Computed values

r²SCAN with the coupling to phonons predicts that Ta7W5 in P4/mmm has an electronic heat capacity coefficient γel (r2SCAN functional) of 38.61 mJ/(mol K²).